Simulation summary

monoclinic Mn2Se3 (C2/m) by r2SCAN+rVV10 -> computed electronic band gap 0.00 eV
monoclinic CuAlTeSe (Cc) by DD-r2SCANH with spin-orbit coupling -> computed electronic band gap 2.30 eV